Simulation summary

Calculations on the (001) surface plane of NdCoGe2 (space group Cmcm, no. 63) (film thickness 4.1 Å) with PBEsol (remark: doubtful) yield an avg. NN distance rNN of 2.495 Å.

With r²SCAN+SOC, we obtain for Pb_Sb in PdSbF6 (space group Fm-3m, no. 225) (1 in every 4 substituted) a N(E) within ~0.4 eV of EF of 0.263 states/eV per atom.

With WC, we obtain for V_Pt (q = 0) in a sheet of PtTeCl2 (supercell size: 32 atoms) (remark: doubtful) an E_vac − E_CBM of 5.44 eV.

With r2SCAN, we obtain for Rh_Ni in Rb3NiO2 (space group P42/mnm, no. 136) (1 in every 4 substituted) (remark: doubtful: two programs disagree under PBEsol) a ΔE_sub of 0.49 eV.